Calculated properties

## Y4GeAsTe2 (No. 10)
r2SCAN+rVV10 results
remark: metallic, and in good metals electrons carry most of the heat
bulk over shear modulus: 1.52
longitudinal sound speed: 4.79 km/s
transverse sound speed: 2.83 km/s
mean sound speed: 3.14 km/s
Debye temperature: 312 K
minimum lattice thermal conductivity: 0.65 W/(m K)